Calculated properties

DFT (r2SCAN) gives Sr2ScSnO6 (space group No. 225) a number of electrons in occupied 2p states per O atom of 5.1 and an E_F-referenced center of mass of the occupied O 2p partial DOS of -1.69 eV.

r2SCAN+U predicts that V2Si2O7 (space group Fd-3m) has an average spin moment per V atom including induced moments of 2 μ_B.

DFT (r2SCAN) gives RbSr2Ta3O10 (space group No. 123) a number of electrons in occupied 4p states per Rb atom of 6.0, a VBM-referenced center of mass of the occupied Rb 4p partial DOS of -8.64 eV, a number of electrons in occupied 5d states per Ta atom of 2.4, a VBM-referenced center of mass of the occupied Ta 5d partial DOS of -3.43 eV, a number of electrons in occupied 2p states per O atom of 5.0 and a VBM-referenced center of mass of the occupied O 2p partial DOS of -2.08 eV.

r2SCAN+U predicts that RbNa2CeBr6 (space group No. 146) has a mean atomic volume of 35.3 A^3/atom.